Compound	Space group	Case	Method	Remark	Result
Ti2NbTe6	#12	-	r²SCAN+D3(BJ)	-	bulk modulus B0 31 GPa
Zr5Ni4Al	#83	Sc incorporated on the Zr sublattice (ScZr) (4-fold site), 1 in 15	r²SCAN+rVV10	doubtful: it includes the strain energy of another functional's geometry	substitution energy -0.1 eV
NbTe4	#15	Fe incorporated on the Nb sublattice (FeNb), 1 in 6	HSE03	doubtful: the moment doesn't fit the electron count, so bands are partly filled on this k-mesh	theoretical E_LUMO − E_HOMO 0.000 eV; total spin moment per cell 4.497 μB; highest spin moment of any atom 3.420 μB
Y8C3NSe4	#166	P incorporated on the Se sublattice (PSe) (site 1 of 2), 1 in 8	DFT-r2SCAN	-	lattice parameter a 7.505 Å; c 19.48 Å; average bond length at the dopant site (6 nearest neighbors) 2.813 Å; relative change in mean atomic volume -0.122 %
Cs2SbOF5	#107	K incorporated on the Cs sublattice (KCs), 1 in 8	rev-vdW-DF2	-	substitution energy 0.3 eV
AgAlTe2	I-42d	Hf substituting for Ag, 1 in 10	DFT-r2SCAN	-	lattice parameter a 6.387 Å; c 12.19 Å; average bond length at the dopant site (4 nearest neighbors) 2.820 Å; relative change in mean atomic volume 1.178 %
HfAlC2	#123	(1 1 0) slab, 13.5 Å film	optB88-vdW	-	theoretical band-gap energy 0.0 eV
FeCuGe4	#69	Mo incorporated on the Fe sublattice (MoFe), 1 in 4	DFT (LDA)	-	density of states N(E) averaged over approximately EF ± 0.4 eV 0.458 states/eV per atom
PdCl2	-	neutral Cl vacancy in a sheet, 36-atom cell	DFT-HSE06	-	theoretical largest energy gap near the Fermi level 1.688 eV; theoretical E_LUMO − E_HOMO 1.688 eV; total spin moment per cell 1 μB; highest spin moment of any atom 0.701 μB
GdPd2Ga3	#191	-	PET-OMat-S (machine-learned potential)	-	ΔEf -0.7 eV atom⁻¹
Hg2SSe	#122	-	DFT-r2SCAN	-	lattice parameter a 6.057 Å; c 12.10 Å; D_calc 7.667 g/cm³; average nearest-neighbor distance ⟨dNN⟩ 2.597 Å; minimum distance between any two atoms 2.571 Å
Mg5GaSn	#123	Hg incorporated on the Ga sublattice (HgGa), 1 in 8	DFT (LDA)	doubtful	density of states N(E) averaged over approximately EF ± 0.4 eV 0.281 states/eV per atom
Co2Ni3Si10	#71	-	PET-OMat-S (machine-learned potential)	-	V/N 13 Å^3/atom
NbWSi2C4	#156	neutral missing Si atom (VSi) (site 1 of 2), 32-atom cell	vdW-DF-C09	-	density of states N(E) averaged over approximately EF ± 0.4 eV 0.418 states/eV per atom
V2AlC MAX phase	-	Pb incorporated on the vanadium sublattice (Pb_V), 25% Pb	DFT-r2SCAN	doubtful: the cells may differ in a second way, such as a distortion that only some of them made, so their differences needn't come from the stated change	density of states N(E) averaged over approximately EF ± 0.4 eV 0.575 states/eV per atom
BeCd3S2Te2	R3m	neutral Cd-on-S antisite (next to 1 Be), 32-atom cell, from the pure elements	r²SCAN+D3(BJ)	doubtful: it includes the strain energy of another functional's geometry	ΔEf 4.6 eV